First-principles data

Rb3NbO4 (I-42m) by vdW-DF-C09 => CBM effective mass 0.56 m₀
Fe6Pd5Ni (Immm) by EAM (force field) => volume per atom 13 Å³/atom
TaPtGe (Pnma) by DFT (r2SCAN) => θD^el 198.1 K
Co7RhNi2 (P3m1) by SevenNet-l3i5 (machine-learned potential) => lowest Γ-point phonon frequency excluding acoustic modes (imaginary reported as negative) 38.38 cm⁻¹
HfRhP (Pnma) by SevenNet-0 (machine-learned potential) => volume per atom 15 Å³/atom
YRu3AlSn (P6/mmm) by DFT (r2SCAN) => volume per atom 18 Å³/atom
CuAuSn8 (C222), (010) biaxial strain, ε∥ = +1.6%, ε⊥ = 0 by SevenNet-l3i5 (machine-learned potential) => E(ε) − E(0) 3.732 meV atom⁻¹, mean biaxial stress (tension positive) 1.397 GPa
Pb3Te2Br2 (C2/m), -0.75% isotropic strain within the (001) plane by DFT (r2SCAN) => computed bandgap energy 1.5 eV
Ge3Sn4 (R3c) by SCAN (remark: doubtful: it includes the strain energy of another functional's geometry) => relative total energy (P-3m1 phase taken as zero) 29.79 meV atom⁻¹
TaWRh4Ni2 (C2) by PET-OMat-S (machine-learned potential) => formation energy from the elements -0.4 eV per atom
Rh4Cu2In2BC (I4/mmm) by PET-OMat-S (machine-learned potential) => volume per atom 14 Å³/atom
Mg3TaAu4 (P4/mmm), using the Mg3HfAu4 cell parameters by PBEsol+SOC => D(E) averaged from about 0.2 eV below to about 0.2 eV above EF 0.465 states/eV per atom